Simulation summary

According to RPBE//rev-vdW-DF2, the reaction Ir(hfac)(CO)2(g) + 25/2 H2(g) → Ir(s) + 2 CO2(g) + 5 CH4(g) + 6 HF(g) (hfac: hexafluoroacetylacetonate) (remark: this method missed its lab check, putting depositions too far uphill) has an electronic reaction energy ΔEr of -11.54 eV, a ΔrG at 200 °C, pi = 1 bar for every gas of -10.45 eV, a ΔrG at 300 °C, pi = 1 bar for every gas of -10.58 eV and a ΔrG at 400 °C, pi = 1 bar for every gas of -10.67 eV.

According to rev-vdW-DF2, the reaction NiCl2(g) + 2/3 NH3(g) → Ni(s) + 1/3 N2(g) + 2 HCl(g) (remark: this method missed its lab check, putting depositions too far uphill) has an electronic reaction energy ΔEr of -0.87 eV, a ΔrG at 200 °C, pi = 1 bar for every gas of -1.29 eV, a ΔrG at 300 °C, pi = 1 bar for every gas of -1.35 eV and a ΔrG at 400 °C, pi = 1 bar for every gas of -1.40 eV.

At the optB88-vdW//rev-vdW-DF2 level, the reaction MoCp2Cl2(g) + 5/7 (CH3)3CNH2(g) → Mo(s) + 16/7 CpH(g) + 5/7 CH3CN(g) + 2 HCl(g) (remark: this method missed its lab check, putting depositions too far uphill) shows an electronic reaction energy ΔEr of 3.54 eV, a ΔrG at 200 °C, pi = 1 bar for every gas of 0.61 eV, a ΔrG at 300 °C, pi = 1 bar for every gas of 0.09 eV and a ΔrG at 400 °C, pi = 1 bar for every gas of -0.42 eV.

According to optB88-vdW//rev-vdW-DF2, the reaction WF6(g) + 3 H2O(g) → W(s) + 3/2 O2(g) + 6 HF(g) (remark: this method missed its lab check, putting depositions too far uphill) has an electronic reaction energy ΔEr of 10.39 eV, a ΔrG at 200 °C, pi = 1 bar for every gas of 7.87 eV, a ΔrG at 300 °C, pi = 1 bar for every gas of 7.39 eV and a ΔrG at 400 °C, pi = 1 bar for every gas of 6.91 eV.

According to rev-vdW-DF2, the reaction Ru(acac)2(CO)2(g) + 2 BH3(g) → Ru(s) + 2 BH2OC(CH3)(CHC(CH3)(O))(g) + 1/3 CHCCHCO(g) + 2/3 HCHO(g) + 1/2 O2(g) (acac: acetylacetonate) (remark: this method missed its lab check, putting depositions too far uphill) has an electronic reaction energy ΔEr of -0.45 eV, a ΔrG at 200 °C, pi = 1 bar for every gas of -0.71 eV, a ΔrG at 300 °C, pi = 1 bar for every gas of -0.79 eV and a ΔrG at 400 °C, pi = 1 bar for every gas of -0.86 eV.

According to rev-vdW-DF2, the reaction 5 MoOCl4(g) + 26 SiH3Cl(g) → Mo5Si3(s) + 5 SiCl4(g) + 13 SiCl2(g) + 5 SiO(g) + 39 H2(g) (remark: this method missed its lab check, putting depositions too far uphill) has an electronic reaction energy ΔEr of 8.16 eV, a ΔrG at 200 °C, pi = 1 bar for every gas of -11.38 eV, a ΔrG at 300 °C, pi = 1 bar for every gas of -15.01 eV and a ΔrG at 400 °C, pi = 1 bar for every gas of -18.67 eV.

According to rev-vdW-DF2, the reaction Rh(hfac)(CO)2(g) + AlH3(N(CH3)3)(g) → Rh(s) + AlH2(hfac)(g) + N(CH3)3(g) + 2 CO(g) + 1/2 H2(g) (hfac: hexafluoroacetylacetonate) (remark: this method missed its lab check, putting depositions too far uphill) has an electronic reaction energy ΔEr of 0.22 eV, a ΔrG at 200 °C, pi = 1 bar for every gas of -1.64 eV, a ΔrG at 300 °C, pi = 1 bar for every gas of -1.99 eV and a ΔrG at 400 °C, pi = 1 bar for every gas of -2.34 eV.

According to RPBE//rev-vdW-DF2, the reaction ZrI4(g) + 4 SiH3N(CH3)2(g) → ZrSi2(s) + 4 CH3NCH2(g) + 2 SiI2(g) + 8 H2(g) (remark: this method missed its lab check, putting depositions too far uphill) has an electronic reaction energy ΔEr of 7.87 eV, a ΔrG at 200 °C, pi = 1 bar for every gas of 1.42 eV, a ΔrG at 300 °C, pi = 1 bar for every gas of 0.29 eV and a ΔrG at 400 °C, pi = 1 bar for every gas of -0.86 eV.